Task: estimate the LAK ΔSCF on r²SCAN geometries result for an O atom (neighbours Zn at 1.94 Å (which has 4 O), In at 2.05 Å (5 O), In at 2.20 Å (6 O), In at 2.27 Å (6 O)) in amorphous In-Zn oxide (In:Zn = 5:1) (defect-free, quenched sample 7) (remark: not checked against measurements; a learned potential made the glass).
Answer: core-level O 1s binding-energy shift (relative to its element's mean in the defect-free film) -0.03 eV

Task: estimate the HSE06 ΔSCF on r²SCAN geometries result for an O atom (neighbours Ga at 1.78 Å (which has 4 O), Ga at 1.85 Å (5 O), Ga at 2.03 Å (5 O)) in amorphous In-Ga-O with In:Ga = 1:5 (non-defective cell, melt-quench realization 3) (remark: not checked against measurements; a learned potential made the glass).
Answer: core-level O 1s binding-energy shift (relative to its element's mean in the defect-free film) 0.21 eV

Task: estimate the HSE06 ΔSCF result for an O atom (bonded to 1 H at 0.97 Å, 1 Zn at 1.96 Å and 1 Hf at 2.18 Å; bonded to the added H; 0.7 Å into the amorphous InGaZn4O7 from the interface) at an O vacancy with added 2 H (charge +4; 2.0 Å into the amorphous InGaZn4O7 from the interface) in a stack of amorphous HfO2 on amorphous InGaZn4O7 (remark: atoms' shifts narrowly missed their lab check; one small model of the interface; includes a wider rearrangement of the stack; the passivant doesn't stay bonded at the defect).
Answer: core-level O 1s binding-energy shift (relative to the same atom without the defect) 2.41 eV

Task: estimate the r²SCAN ΔSCF result for an O atom (neighbours Ga at 1.86 Å (which has 4 O), Zn at 1.97 Å (5 O), Zn at 2.03 Å (4 O), Zn at 2.07 Å (4 O)) in amorphous In-Ga-Zn oxide (In:Ga:Zn = 1:3:6) (defect-free, quenched sample 6) (remark: not checked against measurements; a learned potential made the glass).
Answer: core-level O 1s binding-energy shift (relative to its element's mean in the defect-free film) 0.01 eV

Task: estimate the PBEsol ΔSCF on HSE06 geometries result for an O atom (bonded to 2 Si at 1.65 to 1.66 Å with an angle of 139°; 2.3 Å from the defect's centre; 0.1 Å into the Si0.5Ge0.5 from the Si0.5Ge0.5/SiO2 interface at the channel's upper face) at a Si dangling bond (backed by one Ge, one O and one Si) with added Cl (charge 0; 0.2 Å into the Si0.5Ge0.5 from the Si0.5Ge0.5/SiO2 interface at the channel's upper face) in a stack of HfO2/SiO2 on Si0.5Ge0.5(001) strained to Si (remark: atoms' shifts narrowly missed their lab check; one small model of the interface; the alloy is an ordered stand-in).
Answer: core-level O 1s binding-energy shift (relative to the same atom without the defect) 0.14 eV, initial-state part of the O 1s shift (relative to the same atom without the defect) 0.19 eV and final-state (screening) part of the O 1s shift (relative to the same atom without the defect) -0.05 eV

Task: estimate the r²SCAN ΔSCF result for an O atom (of a hydroxyl; neighbours Ga at 1.93 Å (which has 5 O), In at 2.21 Å (6 O), Ga at 2.34 Å (5 O); H at 0.983 Å; 0.98 Å from the defect) at interstitial H (charge +1; as a hydroxyl; nearest metals Ga at 2.4 Å, In at 2.6 Å, Ga at 2.8 Å, Ga at 2.9 Å and In at 3.0 Å) in amorphous In-Ga-O with In:Ga = 2:1 (remark: a learned potential made the glass; without the cell's charged background, about 0.2 eV higher per unit of positive charge).
Answer: core-level O 1s binding-energy shift (relative to its element's mean in the defect-free film) 1.44 eV

Q: What does HSE06 ΔSCF give for an O atom (bonded to 1 Ge at 1.77 Å and 2 Hf at 2.24 to 2.40 Å; 3.7 Å from the defect's centre; 0.8 Å into the amorphous HfO2 from the interface) at a Ge dangling bond (backed by three Ge) with added F (charge 0; at the interface) in a stack of HfO2-covered Ge(001) (remark: atoms' shifts narrowly missed their lab check; one small model of the interface)?
A: The core-level O 1s binding-energy shift (relative to the mean line inside the amorphous HfO2 without the defect) is 0.73 eV.

Task: estimate the LAK ΔSCF on r²SCAN geometries result for an O atom (neighbours Zn at 1.96 Å (which has 4 O), In at 2.06 Å (5 O), In at 2.10 Å (5 O); 2.63 Å from the defect) at an O vacancy (charge 0; the missing O was bonded to 2 Ga and 1 Zn; nearest metals Ga at 1.5 Å, Zn at 1.8 Å, In at 2.5 Å, Ga at 3.0 Å and Zn at 3.2 Å) in amorphous oxide with a metal composition of In:Ga:Zn = 2:3:1 (remark: not checked against measurements; a learned potential made the glass).
Answer: core-level O 1s binding-energy shift (relative to its element's mean in the defect-free film) -1.05 eV